According to transition-state theory on optB88-vdW//r2SCAN+rVV10 (no better than guessing on published processes), the initial uptake of MoO2Cl2 after the inhibitor (dimethylamino)trimethylsilane (100 Pa; a full layer wherever it stays) on bare Mo(110) versus amorphous Si2N2O with 1.7 NH2, 3.4 OH and 3.4 NH per nm² (p_precursor = 10 Pa) (remark: r2SCAN+rVV10 missed its lab check on sticking probabilities; first steps on ideal surfaces, not a film's selectivity; one patch of a glass that a learned potential made; the slab has a lower form; this approach missed its lab check on selectivity; uptake on Mo(110) may be too high) has a log10 of the Mo(110)/Si₂N₂O uptake rate ratio at 250 °C of 14.3, a log10 of the Mo(110)/Si₂N₂O uptake rate ratio at 400 °C of 12.3 and a log10 of the Mo(110)/Si₂N₂O uptake rate ratio at 550 °C of 11.0.